DFT results

gas-phase oxidative addition Ru(dmbd)(CO)2 + Si2H6 → Ru(SiH3)2(dmbd)(CO)2, dmbd: 2,3-dimethylbutadiene / transition-state theory with Eckart tunneling on ωB97M-V//ωB97X-D3(BJ) (remark: this method missed its lab check on rates; overstated, as the saddle lies below the reactants; may be far slower at low pressure; another path may be far faster) / log10(k_∞/cm³ molecule⁻¹ s⁻¹) at 100 °C: -12.5 / log10(k_∞/cm³ molecule⁻¹ s⁻¹) at 200 °C: -13.1 / log10(k_∞/cm³ molecule⁻¹ s⁻¹) at 300 °C: -13.5 / log10(k_∞/cm³ molecule⁻¹ s⁻¹) at 400 °C: -13.7
the gas-phase ligand exchange MoO2Br2 + Zn(C2H5)2 → MoO2(C2H5)Br + Zn(C2H5)Br / transition-state theory with Eckart tunneling on PW6B95-D3(BJ)//ωB97X-D3(BJ) (remark: not checked against measurements) / log10(k_∞/cm³ molecule⁻¹ s⁻¹) at 100 °C: -15.9 / log10(k_∞/cm³ molecule⁻¹ s⁻¹) at 200 °C: -15.9 / log10(k_∞/cm³ molecule⁻¹ s⁻¹) at 300 °C: -15.9 / log10(k_∞/cm³ molecule⁻¹ s⁻¹) at 400 °C: -15.9
homogeneous gas reaction BCl3 + SiF2 → BCl2SiClF2 (bond insertion) / transition-state theory with Eckart tunneling on r²SCAN-D4//ωB97X-D3(BJ) (remark: the same calculation in ωB97M-V missed its lab check on rates; may be far slower at low pressure) / log10(k_∞/cm³ molecule⁻¹ s⁻¹) at 100 °C: -14.4 / log10(k_∞/cm³ molecule⁻¹ s⁻¹) at 200 °C: -14.3 / log10(k_∞/cm³ molecule⁻¹ s⁻¹) at 300 °C: -14.2 / log10(k_∞/cm³ molecule⁻¹ s⁻¹) at 400 °C: -14.1
GeCl4 + HI → GeCl3I + HCl (gas-phase protonolysis) / transition-state theory with Eckart tunneling on CCSD(T)//ωB97X-D3(BJ) (remark: the same calculation in ωB97M-V missed its lab check on rates; its basis overbinds saddles with such heavy atoms, so the barrier is probably too low) / log10(k_∞/cm³ molecule⁻¹ s⁻¹) at 100 °C: -33.7 / log10(k_∞/cm³ molecule⁻¹ s⁻¹) at 200 °C: -29.3 / log10(k_∞/cm³ molecule⁻¹ s⁻¹) at 300 °C: -26.4 / log10(k_∞/cm³ molecule⁻¹ s⁻¹) at 400 °C: -24.3
gas-phase ligand exchange Ru(MeCp)2 + AlH3 → RuH(MeCp) + AlH2(MeCp) / transition-state theory with Eckart tunneling on PBE0-D3(BJ)//ωB97X-D3(BJ) (remark: not checked against measurements; in ωB97M-V at 300 °C it's limited by the products' separation, so only an upper bound) / log10(k_∞/cm³ molecule⁻¹ s⁻¹) at 100 °C: -43.2 / log10(k_∞/cm³ molecule⁻¹ s⁻¹) at 200 °C: -35.1 / log10(k_∞/cm³ molecule⁻¹ s⁻¹) at 300 °C: -29.9 / log10(k_∞/cm³ molecule⁻¹ s⁻¹) at 400 °C: -26.2
TaF5 + SiH3 → TaF4 + SiH3F (abstraction, gas phase) / transition-state theory with Eckart tunneling on CCSD(T)//ωB97X-D3(BJ) (remark: not checked against measurements; strong spin-orbit coupling is left out; its basis overbinds saddles with such heavy atoms, so the barrier is probably too low) / log10(k_∞/cm³ molecule⁻¹ s⁻¹) at 100 °C: -16.2 / log10(k_∞/cm³ molecule⁻¹ s⁻¹) at 200 °C: -15.6 / log10(k_∞/cm³ molecule⁻¹ s⁻¹) at 300 °C: -15.2 / log10(k_∞/cm³ molecule⁻¹ s⁻¹) at 400 °C: -14.8
SiHCl3 + (CH3)2NNH2 → SiHCl2NHN(CH3)2 + HCl (gas-phase protonolysis) / transition-state theory with Eckart tunneling on ωB97M-V//ωB97X-D3(BJ) (remark: this method missed its lab check on rates) / log10(k_∞/cm³ molecule⁻¹ s⁻¹) at 100 °C: -22.2 / log10(k_∞/cm³ molecule⁻¹ s⁻¹) at 200 °C: -20.8 / log10(k_∞/cm³ molecule⁻¹ s⁻¹) at 300 °C: -19.8 / log10(k_∞/cm³ molecule⁻¹ s⁻¹) at 400 °C: -19.1
gas-phase reaction Ru(cyclo[CHCHCHCHN])(EtCp) + C6H5OH → Ru(OC6H5)(EtCp) + cyclo[CHCHCHCHNH], second reactant: a molecular model of a phenolic hydroxyl; surface modeled: an oxidised carbon mask, or a resist / transition-state theory with Eckart tunneling on PW6B95-D3(BJ)//ωB97X-D3(BJ) (remark: not checked against measurements) / log10(k_∞/cm³ molecule⁻¹ s⁻¹) at 100 °C: -29.2 / log10(k_∞/cm³ molecule⁻¹ s⁻¹) at 200 °C: -26.3 / log10(k_∞/cm³ molecule⁻¹ s⁻¹) at 300 °C: -24.5 / log10(k_∞/cm³ molecule⁻¹ s⁻¹) at 400 °C: -23.2
Al(CH3)2Cl + HI → Al(CH3)2I + HCl (gas-phase protonolysis) / transition-state theory with Eckart tunneling on CCSD(T)//ωB97X-D3(BJ) (remark: the same calculation in ωB97M-V missed its lab check on rates; its basis overbinds saddles with such heavy atoms, so the barrier is probably too low) / log10(k_∞/cm³ molecule⁻¹ s⁻¹) at 100 °C: -14.4 / log10(k_∞/cm³ molecule⁻¹ s⁻¹) at 200 °C: -14.2 / log10(k_∞/cm³ molecule⁻¹ s⁻¹) at 300 °C: -13.9 / log10(k_∞/cm³ molecule⁻¹ s⁻¹) at 400 °C: -13.8
NiCl2 + Si2H6 → Ni(SiH3)Cl + SiH3Cl (silylation, gas phase) / transition-state theory with Eckart tunneling on ωB97M-V//ωB97X-D3(BJ) (ωB97X-V for some structures) (remark: not checked against measurements) / log10(k_∞/cm³ molecule⁻¹ s⁻¹) at 100 °C: -20.7 / log10(k_∞/cm³ molecule⁻¹ s⁻¹) at 200 °C: -19.1 / log10(k_∞/cm³ molecule⁻¹ s⁻¹) at 300 °C: -18.1 / log10(k_∞/cm³ molecule⁻¹ s⁻¹) at 400 °C: -17.3
gas-phase reaction MoOF4 + SiF(OH)(OSiH3)2 → Mo(OSiF(OSiH3)2)(OH)F4, second reactant: a molecular model of a silanol beside a fluoride; surface modeled: silica / transition-state theory with Eckart tunneling on PW6B95-D3(BJ)//ωB97X-D3(BJ) (remark: not checked against measurements) / log10(k_∞/cm³ molecule⁻¹ s⁻¹) at 100 °C: -27.8 / log10(k_∞/cm³ molecule⁻¹ s⁻¹) at 200 °C: -25.5 / log10(k_∞/cm³ molecule⁻¹ s⁻¹) at 300 °C: -24.0 / log10(k_∞/cm³ molecule⁻¹ s⁻¹) at 400 °C: -22.9
homogeneous gas reaction in which Zn(CH3)2 and SiH2Cl2 swap ligands to yield Zn(CH3)Cl and SiH2ClCH3 / transition-state theory with Eckart tunneling on CCSD(T)//ωB97X-D3(BJ) (remark: not checked against measurements; its basis overbinds saddles with such heavy atoms, so the barrier is probably too low) / log10(k_∞/cm³ molecule⁻¹ s⁻¹) at 100 °C: -27.7 / log10(k_∞/cm³ molecule⁻¹ s⁻¹) at 200 °C: -24.9 / log10(k_∞/cm³ molecule⁻¹ s⁻¹) at 300 °C: -23.0 / log10(k_∞/cm³ molecule⁻¹ s⁻¹) at 400 °C: -21.7
gas-phase addition MoO2(acac)2 + H2 → MoH(O)(acac)2(OH), acac: acetylacetonate / transition-state theory with Eckart tunneling on PW6B95-D3(BJ)//ωB97X-D3(BJ) (remark: not checked against measurements; may be far slower at low pressure) / log10(k_∞/cm³ molecule⁻¹ s⁻¹) at 100 °C: -41.6 / log10(k_∞/cm³ molecule⁻¹ s⁻¹) at 200 °C: -35.7 / log10(k_∞/cm³ molecule⁻¹ s⁻¹) at 300 °C: -31.7 / log10(k_∞/cm³ molecule⁻¹ s⁻¹) at 400 °C: -28.9
the gas-phase ligand exchange SiCl(CH3)3 + AlH3 → SiHCl(CH3)2 + AlH2(CH3) / transition-state theory with Eckart tunneling on ωB97M-V//ωB97X-D3(BJ) (remark: not checked against measurements) / log10(k_∞/cm³ molecule⁻¹ s⁻¹) at 100 °C: -27.6 / log10(k_∞/cm³ molecule⁻¹ s⁻¹) at 200 °C: -24.7 / log10(k_∞/cm³ molecule⁻¹ s⁻¹) at 300 °C: -22.8 / log10(k_∞/cm³ molecule⁻¹ s⁻¹) at 400 °C: -21.4
homogeneous gas reaction GeH4 + GeH2 → GeH3GeH3 (bond insertion) / transition-state theory with Eckart tunneling on PW6B95-D3(BJ)//ωB97X-D3(BJ) (remark: the same calculation in ωB97M-V missed its lab check on rates; part of the path wasn't followed, so the barrier may be higher; overstated, as the saddle lies below the reactants; may be far slower at low pressure) / log10(k_∞/cm³ molecule⁻¹ s⁻¹) at 100 °C: -9.5 / log10(k_∞/cm³ molecule⁻¹ s⁻¹) at 200 °C: -9.6 / log10(k_∞/cm³ molecule⁻¹ s⁻¹) at 300 °C: -9.8 / log10(k_∞/cm³ molecule⁻¹ s⁻¹) at 400 °C: -10.1
gas-phase reaction HfCpCl3 + SiH3OH → Hf(OSiH3)CpCl2 + HCl, second reactant: a molecular model of a lone silanol, in its smallest model; surface modeled: silica / transition-state theory with Eckart tunneling on PBE0-D3(BJ)//ωB97X-D3(BJ) (remark: not checked against measurements) / log10(k_∞/cm³ molecule⁻¹ s⁻¹) at 100 °C: -16.9 / log10(k_∞/cm³ molecule⁻¹ s⁻¹) at 200 °C: -16.6 / log10(k_∞/cm³ molecule⁻¹ s⁻¹) at 300 °C: -16.4 / log10(k_∞/cm³ molecule⁻¹ s⁻¹) at 400 °C: -16.2
Zn(C2H5)2 + SiHCl3 → Zn(SiCl3)(C2H5) + C2H6 (silylation, gas phase) / transition-state theory with Eckart tunneling on ωB97M-V//ωB97X-D3(BJ) (remark: not checked against measurements) / log10(k_∞/cm³ molecule⁻¹ s⁻¹) at 100 °C: -34.3 / log10(k_∞/cm³ molecule⁻¹ s⁻¹) at 200 °C: -30.4 / log10(k_∞/cm³ molecule⁻¹ s⁻¹) at 300 °C: -27.7 / log10(k_∞/cm³ molecule⁻¹ s⁻¹) at 400 °C: -25.8
protonolysis reaction WF6 + HN(CH3)2 → W(N(CH3)2)F5 + HF in the gas phase / transition-state theory with Eckart tunneling on CCSD(T)//ωB97X-D3(BJ) (remark: the same calculation in ωB97M-V missed its lab check on rates; its basis overbinds saddles with such heavy atoms, so the barrier is probably too low) / log10(k_∞/cm³ molecule⁻¹ s⁻¹) at 100 °C: -25.0 / log10(k_∞/cm³ molecule⁻¹ s⁻¹) at 200 °C: -22.8 / log10(k_∞/cm³ molecule⁻¹ s⁻¹) at 300 °C: -21.3 / log10(k_∞/cm³ molecule⁻¹ s⁻¹) at 400 °C: -20.2
Al(C2H5)3 + HCl → Al(C2H5)2Cl + C2H6 (gas-phase protonolysis) / transition-state theory with Eckart tunneling on r²SCAN-D4//ωB97X-D3(BJ) (remark: the same calculation in ωB97M-V missed its lab check on rates; overstated, as the saddle lies below the reactants) / log10(k_∞/cm³ molecule⁻¹ s⁻¹) at 100 °C: -10.2 / log10(k_∞/cm³ molecule⁻¹ s⁻¹) at 200 °C: -10.8 / log10(k_∞/cm³ molecule⁻¹ s⁻¹) at 300 °C: -11.2 / log10(k_∞/cm³ molecule⁻¹ s⁻¹) at 400 °C: -11.4
homogeneous gas reaction in which Si(CH3)4 and Zn(C2H5)2 swap ligands to yield Si(CH2CH3)(CH3)3 and Zn(C2H5)(CH3) / transition-state theory with Eckart tunneling on PBE0-D3(BJ)//ωB97X-D3(BJ) (remark: not checked against measurements) / log10(k_∞/cm³ molecule⁻¹ s⁻¹) at 100 °C: -44.5 / log10(k_∞/cm³ molecule⁻¹ s⁻¹) at 200 °C: -38.4 / log10(k_∞/cm³ molecule⁻¹ s⁻¹) at 300 °C: -34.4 / log10(k_∞/cm³ molecule⁻¹ s⁻¹) at 400 °C: -31.5
SnCl4 + CH3OH → Sn(CH3O)Cl3 + HCl (gas-phase protonolysis) / transition-state theory with Eckart tunneling on PW6B95-D3(BJ)//ωB97X-D3(BJ) (remark: the same calculation in ωB97M-V missed its lab check on rates) / log10(k_∞/cm³ molecule⁻¹ s⁻¹) at 100 °C: -21.2 / log10(k_∞/cm³ molecule⁻¹ s⁻¹) at 200 °C: -19.6 / log10(k_∞/cm³ molecule⁻¹ s⁻¹) at 300 °C: -18.5 / log10(k_∞/cm³ molecule⁻¹ s⁻¹) at 400 °C: -17.8
the gas-phase protolysis TaCl5 + (CH3)3CNH2 → Ta((CH3)3CNH)Cl4 + HCl / transition-state theory with Eckart tunneling on PW6B95-D3(BJ)//ωB97X-D3(BJ) (remark: the same calculation in ωB97M-V missed its lab check on rates) / log10(k_∞/cm³ molecule⁻¹ s⁻¹) at 100 °C: -19.7 / log10(k_∞/cm³ molecule⁻¹ s⁻¹) at 200 °C: -18.7 / log10(k_∞/cm³ molecule⁻¹ s⁻¹) at 300 °C: -18.1 / log10(k_∞/cm³ molecule⁻¹ s⁻¹) at 400 °C: -17.6
homogeneous gas reaction in which SiHCl3 and BH3 swap ligands to yield SiH2Cl2 and BH2Cl / transition-state theory with Eckart tunneling on PBE0-D3(BJ)//ωB97X-D3(BJ) (remark: not checked against measurements) / log10(k_∞/cm³ molecule⁻¹ s⁻¹) at 100 °C: -18.0 / log10(k_∞/cm³ molecule⁻¹ s⁻¹) at 200 °C: -17.0 / log10(k_∞/cm³ molecule⁻¹ s⁻¹) at 300 °C: -16.3 / log10(k_∞/cm³ molecule⁻¹ s⁻¹) at 400 °C: -15.8
gas-phase reaction MoO2Br2 + SiH3OH → MoO(OSiH3)(OH)Br2, second reactant: a molecular model of a lone silanol, in its smallest model; surface modeled: silica / transition-state theory with Eckart tunneling on PBE0-D3(BJ)//ωB97X-D3(BJ) (remark: not checked against measurements) / log10(k_∞/cm³ molecule⁻¹ s⁻¹) at 100 °C: -22.6 / log10(k_∞/cm³ molecule⁻¹ s⁻¹) at 200 °C: -21.2 / log10(k_∞/cm³ molecule⁻¹ s⁻¹) at 300 °C: -20.1 / log10(k_∞/cm³ molecule⁻¹ s⁻¹) at 400 °C: -19.3